When the (001) facet of monoclinic manganese vanadium sulfide (Mn<sub>2</sub>VS<sub>4</sub>) (space group C2/m) (5.2 Å film) is calculated with r2SCAN, the electronic DOS in a window of about ±0.2 eV centered on the Fermi energy is 0.300 states/eV per atom, the DOS spin polarization near E<sub>F</sub> is 92.50 % and the max. atomic spin moment m<sub>s</sub> is 3.809 μ_B.